Calculated properties

Q: What does PET-OMat-S (machine-learned potential) give for Mn2AlB2 MAB phase (+1.2% biaxial strain in the (001) plane)?
A: The energy relative to the unstrained cell is 3.645 meV/atom and the mean in-plane stress, positive in tension is 5.276 GPa.